| formula | symmetry | case | functional | remark | result |
|---|---|---|---|---|---|
| polar o-HfO2 (110) (bulk Pmn2_1, free-standing slab, 8 cation layers) | - | indexed with a = 3.4 Å, b = 5.1 Å, c = 3.8 Å, no adsorbates | one-shot HSE06 on r2SCAN+rVV10 orbitals and geometries | not checked against measurements; the k-mesh can miss a band edge | electron affinity (from the bulk band edge, mean of both faces) 2.42 eV |
| H/Si(111), coverage 11.7 H nm⁻², adsorbed on the clean 2×2 adatom/rest-atom reconstruction | - | surface unit cell of 1.53 nm² | HSE06//r2SCAN+rVV10 | a rebuilt layer, which a real surface needn't reach; r2SCAN+rVV10 missed its lab check on level shifts | shift of the vacuum level from the unmodified surface (against the potential deep in the slab) -0.16 eV |
| gas-phase reaction HfMe4 + HF → HfMe3F + CH4 | - | - | ωB97M-V//PBE0-D3(BJ) | - | reaction enthalpy at 298 K -237.4 kJ/mol; Gibbs energy of reaction at 298 K and 1 bar -237 kJ/mol; Gibbs energy of reaction at 500 K and 1 bar -237 kJ/mol; Gibbs energy of reaction at 700 K and 1 bar -236 kJ/mol |
| near-interface N vacancy in SiO2/Si3N4 | - | d = 6.2 Å from interface 2 into a-Si3N4, local coordination 3 × Si | HISS | one site in one model; a nearby site is lower; a lower state of another sort isn't counted; includes a wider rearrangement of the stack; not converged with the cell's size; the same calculation in HSE06 missed its lab check | effective correlation energy U (charge +2) -0.11 eV |
| one F atom on free-standing graphene with a single C vacancy | - | - | HSE06-D3(BJ) on r2SCAN+rVV10 geometries | r2SCAN+rVV10 missed the one such barrier measured; only between two bound sites, not for getting free; partly strain, at r2SCAN+rVV10's lattice constant | barrier to pass through the sheet from where it lands 2.74 eV |
| Ru(0001)-(2×2) with 0.25 ML of O in hcp sites | - | surface Ru atom (bonded to 9 Ru, and to Ge of the adsorbate; 1.2 Å below the adsorbate-free surface's top heavy atom) beside reacted GeCl4 (split into Cl2Ge (on O and Ru) and 2 × Cl (on Ru)), θ = 0.99 nm⁻² | PBEsol ΔSCF on r2SCAN+rVV10 geometries | its lab check passed, but had no case like this; other products may be lower | core-level Ru 3d5/2 binding energy (from the Fermi level, calibrated to one measured line) 279.76 eV; core-level Ru 3d5/2 binding-energy shift (relative to the substrate's own line) -0.23 eV |
| WF6 adsorbed on Co(0001) precovered with 1 ML H in fcc hollows | - | molecular adsorbate, areal density 1.19 nm⁻² | r2SCAN+rVV10 | not checked against measurements | adsorption energy (negative if bound) -0.37 eV |
| reaction TiBr4* + SiH3* → TiBr3* + SiH3Br* on Si-terminated TiSi(210) (axes b < c < a) | - | - | rev-vdW-DF2 | - | Ti-Br distance in the transition state (breaking bond) 3.58 Å; Br-Si distance in the transition state (forming bond) 3.03 Å; magnitude of the transition state's imaginary frequency (rigid slab) 60 cm-1; net Bader charge on the adsorbate in the transition state -1.17 e; zero-point correction to the forward barrier 0.01 eV |
| NH2* on NH-precovered Mo(110), 12.5 NH nm⁻² | - | 1.12 nm² surface supercell | optB88-vdW//rev-vdW-DF2 | the same calculation in rev-vdW-DF2 missed its lab check on clean surfaces | formation energy (against NH3(g) and H2(g)) -0.63 eV; change in adsorption energy from the clean surface (positive if weaker) 0.64 eV |
| gas-phase dissociative ionization e⁻ + Zr(vinyl)Cl3 → Zr(vinyl)Cl2 + Cl⁺ + 2 e⁻ | - | - | r2SCAN-D4//ωB97X-D3(BJ) | not checked against measurements | thermochemical threshold energy at 0 K 17.96 eV |
| gas-phase reaction AgCl(PH3) → AgCl + PH3 | - | - | r2SCAN-D4//PBE0-D3(BJ) | not checked against measurements | bond dissociation enthalpy at 298 K 147.0 kJ/mol |
| gaseous Nb(OH)2 | - | name: dihydroxoniobium | ωB97X-D3(BJ) | - | Nb-O distance (center to ligand) 1.896 Å; O-Nb-O angle 179 degrees |
| amorphous Si36O75H6 cell representing SiO2 with one OH per six silicon atoms | - | reaction Si-O + H2O → Si-OH + H-O of one molecule with one Si-O bond, for one representative 1.61 Å Si–O bond, attacked Si coordinated by 4 O, leaving O by 2 Si, Si–O–Si angle 171° | r2SCAN on r2SCAN+rVV10 geometries | the same calculation in r2SCAN+rVV10 missed its lab check on reaction energies; the glass is a bond-switching model | reaction energy (from the free gas and the empty glass, negative if favourable) 0.04 eV |
| isolated ZnO(11-20) slab of 8 cation planes built from the P6_3mc wurtzite phase | - | no adsorbates | r2SCAN+rVV10 | not checked against measurements | effective coordination number in cation layer 1 (counted from the surface, mean of both faces) 3.0; effective coordination number in cation layer 2 (counted from the surface, mean of both faces) 4.0; effective coordination number in cation layer 3 (counted from the surface, mean of both faces) 4.0; effective coordination number in cation layer 4 (counted from the surface, mean of both faces) 4.0 |
| amorphous In-Ga oxide (In:Ga = 3:1) | - | O atom (neighbours In at 2.11 Å (which has 6 O), In at 2.12 Å (5 O), In at 2.25 Å (5 O), In at 2.26 Å (6 O)), defect-free, quenched sample 1, 1 eV broadening, energy scale calibrated to ZnO's measured peak | r2SCAN with a full core hole | such values missed their lab check; a learned potential made the glass | onset of the O K-edge absorption (where the cross-section reaches 0.25 Mb) 531.46 eV; centroid of the O K-edge absorption (over 528 to 548 eV) 538.43 eV; peak energy of the O K-edge absorption (1st of 4 peaks) 533.2 eV; peak energy of the O K-edge absorption (2nd of 4 peaks) 538.3 eV; peak energy of the O K-edge absorption (3rd of 4 peaks) 541.5 eV; peak energy of the O K-edge absorption (4th of 4 peaks) 547.0 eV |
| clean Ir(111) | - | ordered monolayer of the phosphonic acid C12H27O3P (R-PO(OH)2 → RPO3H* + ½ H2, R = dodecyl), 1-molecule cell, 3.93 molecules/nm² | r2SCAN+rVV10 on rev-vdW-DF2 geometries | this kind of calculation missed its lab check; such changes were mostly too negative | change in work function on coating -2.05 eV |
| ZnEt2 adsorbed on amorphous Al2O3 with 7.2 F per nm² | - | molecular adsorbate, areal density 0.45 nm⁻² | r2SCAN+rVV10 | one small patch, and a learned potential made the glass; the surface is metastable, as it has a lower form; at best metastable, as a reacted form is lower in r2SCAN+rVV10; a bond of the surface opens | deformation energy of the surface 1.29 eV; deformation energy of the adsorbate 1.09 eV; interaction energy of the deformed adsorbate and surface -3.44 eV; nonlocal dispersion term of the adsorption energy -0.40 eV |
| Ta | Im-3m | free-standing 0.47 nm thick (110) film, 2 atomic layers, 300 K, current along [1-1-1] | PBEsol + non-self-consistent spin-orbit coupling on rescaled r2SCAN geometries | not checked against measurements | ballistic conductance per width (Fermi level shifted by -0.2 eV) 9.93 G₀/nm; ballistic conductance per width (Fermi level shifted by -0.1 eV) 10.3 G₀/nm; ballistic conductance per width (Fermi level shifted by +0.1 eV) 9.89 G₀/nm; ballistic conductance per width (Fermi level shifted by +0.2 eV) 9.44 G₀/nm |
| initially unpassivated AlN(10-10) with hydrogen adsorbed to an areal density of 6.5 atoms/nm² | - | removal of one surface atom as NH3(g), surface unit cell of 0.93 nm² | RPBE//r2SCAN+rVV10 | not checked against measurements; an upper bound | removal energy (at the easiest site found, with any ligands taken from the surface) 4.82 eV |
| Cu + Cs system (two neutral atoms in free space) | - | lowest state found, E_int/Vnn, with Vnn the nuclear repulsion energy | scalar-relativistic r2SCAN | not checked against measurements | screening function (2.4 Å apart) -0.000127 |
| amorphous Ta2O5 film surface with an areal OH density of 4.7/nm² | - | bis(ethylcyclopentadienyl)ruthenium adsorbed on a full inhibitor layer of acetic acid (bound by AcOH + OH* → C2H3O2* + H2O; 3.9 per nm²), less one molecule per cell,, 1.27 nm² surface unit cell | r2SCAN+rVV10 | not checked against measurements; includes a rearrangement of the surface; one patch of a glass that a learned potential made; the slab has a lower form | molecular adsorption energy (negative if bound) -1.41 eV |
| MoI2 on (110)-oriented tetragonal MoSi2 with a mixed Mo/Si terminating layer | - | - | rev-vdW-DF2 | this method missed its lab check | formation energy (against Mo(s), HI(g) and H2(g)) -2.88 eV |
| Al-doped tetragonal (P42/nmc) HfO2 with Al on 6.25% of cation sites and compensating vacancies on 1.56% of O sites | - | Hf30Al2O63 SQS supercell, one configuration, matched to the polar phase's (111) plane at -2% biaxial strain, own lowest-energy orientation | LDA | the same calculation in r2SCAN+rVV10 missed its lab check; the polar phase is strongly distorted; the tetragonal cell is distorted, and is tetragonal only on average | energy relative to the polar Pca21 film 0.7 meV per formula unit |
| amorphous MoO3 surface bearing 4.1 OH groups per square nanometer, a model of the native oxide on Mo metal | - | reaction O-H* + MoCl5 → O-MoCl4* + HCl at a full inhibitor layer of ethanol (bound by EtOH + OH* → C2H5O* + H2O; 3.4 per nm²), less one molecule per cell,, 1.46 nm² surface unit cell | rev-vdW-DF2//r2SCAN+rVV10 | not checked against measurements; a structure isn't fully relaxed; from a constrained structure, not a true saddle; its electronic state is in doubt; one patch of a glass that a learned potential made; the top may be a constrained point on the way into the layer | transition-state energy (relative to the separated reactants) -0.83 eV; activation barrier (from the adsorbed state) 0.51 eV; shift of the transition-state energy by the inhibitor (inhibited less uninhibited surface, each at its best site) -0.61 eV |